According to r2SCAN meta-GGA, rhombohedral Al<sub>5</sub>PAs<sub>4</sub> (space group R-3m) (under uniaxial strain of +3.6% in the [0001] direction) has a near-Fermi-level density of states (DOS, window half-width ≈ 0.2 eV) of 0.306 states/eV per atom, a strain energy of 9.173 meV per atom and a uniaxial stress σ (positive in tension) of 4.797 GPa.
According to r2SCAN meta-GGA, Sr2ZrPd3Sb4 (space group P-4m2) has a near-Fermi-level density of states (DOS, window half-width ≈ 0.2 eV) of 0.398 states/eV per atom.
At the SevenNet-l3i5 (machine-learned potential) level, monoclinic CoAu<sub>6</sub>In<sub>2</sub> (space group C2/m) (remark: doubtful: it relaxed to a cell whose proportions differ from the given one's by over 8%) shows an average volume per atom of 18.1 Å³/atom.
At the rSCAN level, orthorhombic Cs<sub>4</sub>Au<sub>2</sub>AsP (space group Amm2) shows a directional harmonic mean hole mass ⟨1/m<sub>h</sub>*⟩⁻¹ of 0.882 m0.
At the r2SCAN meta-GGA level, orthorhombic Rb<sub>4</sub>Al<sub>5</sub>In (space group Imm2) ((001) in-plane biaxial strain of +1%) shows an average volume per atom of 33.9 Å³/atom.
According to HISS+SOC, tetragonal In<sub>7</sub>AsSb<sub>6</sub> (space group I-4m2) has a calculated bandgap of 0.22 eV.
According to MS-B86bl, cubic CoRuAs (space group F-43m) has an average volume per atom of 14.1 Å³/atom.
At the HSE06 hybrid DFT level, orthorhombic ScHfNO<sub>2</sub> (space group I2<sub>1</sub>2<sub>1</sub>2<sub>1</sub>) ((001) in-plane biaxial strain of +2%) shows an average volume per atom of 12.4 Å³/atom.